Computed values

crystal, case, theory, remark, formation energy referenced to solid Ru [eV], adsorption energy relative to that on the clean surface (positive = destabilized) [eV]
adsorbed Ru atom on B-covered Ru(0001) (B coverage 23.6 nm⁻²), 1.02 nm² cell, r²SCAN+rVV10//rev-vdW-DF2, the same calculation in rev-vdW-DF2 missed its lab check on clean surfaces; the layer has a lower arrangement that the search missed; the search may have missed a lower arrangement of the layer, -0.32, -1.69